According to r²SCAN+rVV10, the band of the bend of OH bonded to two Hf (mixed with the Hf-O stretch of OH bonded to two Hf; the 4th highest in wavenumber of 4 such; one mode per cell) at the reacting site after the step (O)2HfCl2* + H2O → (O)2HfCl(OH)* + HCl (earlier: HfCl4 binds at O-H and loses Cl as HCl, then the grafted group loses Cl as HCl to another O-H) on hydroxylated (-111)-oriented monoclinic HfO2 surface with 2.3 × 10¹⁴ terminal and 2.3 × 10¹⁴ bridging OH per cm² (supercell cross-section 1.3 nm²) (remark: not checked against measurements; the product may have lower forms; less sure, as it couples to atoms that were held) has a per-cell infrared absorption intensity for light polarized normal to the surface of 19 km/mol.
According to RPBE ΔSCF on r²SCAN+rVV10 geometries, a Si atom (bonded to 3 H and N) of intact adsorbed SiH3(NMe2) on p(2×1)-O/Mo(110) (0.5 ML, threefold hollow) (coverage 0.89 × 10¹⁴ cm⁻²) (remark: not checked against measurements; at best metastable, as a reacted form is lower) has a core-level Si 2p3/2 binding-energy shift (relative to Si bonded to 3 H and N in gaseous SiH3(NMe2), after adding the adsorbate-free surface's work function) of -1.01 eV.
At the r²SCAN+rVV10 level, a bilayer of GaSe-type Ga2SSe (S-Ga-Ga-Se from the bottom) on HfS2 with its upper layer shifted 5/6 of the cell's long diagonal from AbC CaaC stacking (notation read upward, anions as capital letters, coherently strained to a shared lattice, AbC-AbbA at 1/3) (remark: not checked against measurements) shows an energy relative to AbC AbbA stacking of 46.19 meV per unit cell, an interlayer spacing d (between the facing atomic planes) of 3.459 angstrom and an electrostatic potential of the top vacuum region relative to the bottom one of 276.3 mV.
According to DD-PBE0 on HSE06 geometries, the point defect Ti_i in As1 Ga1 (charge +2, spin 1, about C3v symmetry, nucleus: As with 4 Ga at 2.49 to 2.56 Å and 1 Ti at 2.80 Å, 2.8 Å from the atom with the most spin, mean of 3 alike) has a ⁷⁵As nuclear quadrupole coupling constant of 32.3 MHz and a local spin population from Voronoi analysis of 0.022 electrons.
According to binary-encounter-Bethe (BEB) theory on G0W0 levels//ωB97X-D3(BJ), gaseous Y(OEt)3 (name: triethoxoyttrium) (remark: not checked against measurements) has a total electron impact ionisation cross-section at 10 eV of 0.115 Å², a total electron impact ionisation cross-section at 12 eV of 1.34 Å², a total electron impact ionisation cross-section at 15 eV of 4.09 Å², a total electron impact ionisation cross-section at 20 eV of 10.2 Å², a total electron impact ionisation cross-section at 30 eV of 19.0 Å² and a total electron impact ionisation cross-section at 50 eV of 26.6 Å².
According to binary-encounter-Bethe (BEB) theory on G0W0 levels//ωB97X-D3(BJ), gaseous OBr2 (name: oxygen dibromide) (remark: not checked against measurements) has a Maxwellian-averaged ionization rate coefficient at an electron temperature of 2 eV of 2.5e-16 m³/s, a Maxwellian-averaged ionization rate coefficient at an electron temperature of 3 eV of 2.2e-15 m³/s, a Maxwellian-averaged ionization rate coefficient at an electron temperature of 5 eV of 1.4e-14 m³/s and a Maxwellian-averaged ionization rate coefficient at an electron temperature of 10 eV of 7.1e-14 m³/s.
At the PBEsol on HSE06 geometries level, the point defect Cd_Si in alpha-quartz SiO2 (charge +2, spin 2, about C2 symmetry, nucleus: Si with 4 O at 1.60 to 1.63 Å, 3.44 Å from the atom with the most spin, mean of 2 alike) (remark: a lower, rearranged state exists; the ground state is unsure) shows a local spin population from Voronoi analysis of -0.001 electrons.
At the PBE0-D4//rev-vdW-DF2 level, solid Tb(diglyme)(hfac)3 (molecular crystal, space group Pna2_1, Z = 4) (remark: the same calculation in rev-vdW-DF2 missed its lab check on differences between like compounds) shows a ΔE_sub (static, no vibrations) of 124.7 kJ mol⁻¹, a Δ_subH at 298 K (approximated by static Δ_subE − 2RT) of 119.7 kJ mol⁻¹ and a DFT-D4 dispersion term in the electronic sublimation energy of 125.2 kJ mol⁻¹.